A surface Si atom (bonded to 3 O, and to Cl of the adsorbate; 1.2 Å below the adsorbate-free surface's top heavy atom) beside reacted Cl2 (split into CH3Cl (with CH3 from the slab, with no bond to the surface) and Cl (on Si)) on CH3-terminated amorphous SiO2 (4.1 Si-CH3 nm⁻²) (coverage 0.69 per nm²) was studied in r2SCAN ΔSCF on r2SCAN+rVV10 geometries (remark: its lab check passed, but had no case like this; one small patch, and a learned potential made the glass; other products may be lower), where its Si 2p3/2 binding energy (referenced to the vacuum level of the adsorbate-free surface, calibrated to one measured line) equals 108.34 eV, its ΔBE(Si 2p3/2) vs. the substrate peak equals 0.26 eV, its initial-state component of the Si 2p3/2 binding energy shift with respect to the substrate line equals 0.29 eV and its final-state contribution to the Si 2p3/2 core-level shift relative to the substrate peak equals -0.03 eV.